Simulation summary

cubic In₂O₃, oxygen-site sulfur, charge +1, spin 1/2, about C1 symmetry, nucleus: S with 4 In at 2.36 to 2.81 Å and 1 O at 2.38 Å, part of the defect and with the most spin by DD-PBE0 on HSE06 geometries (remark: this charge is never the stable one; the isotropic part lacks core polarization) → isotropic ³³S hyperfine coupling a 66.6 MHz, axial ³³S hyperfine coupling b (A∥ = a + 2b) 43.9 MHz
Si-I, defect pair of a single vacancy and sulfur at a substitutional site, charge +1, spin 1/2, about Cs symmetry, nucleus: S with 3 Si at 2.31 to 2.32 Å, part of the defect, 4.03 Å from the atom with the most spin by HSE06 (remark: rough, as it's sensitive to the k-mesh; the isotropic part lacks core polarization) → isotropic ³³S hyperfine coupling a 1.77 MHz, axial ³³S hyperfine coupling b (A∥ = a + 2b) 0.30 MHz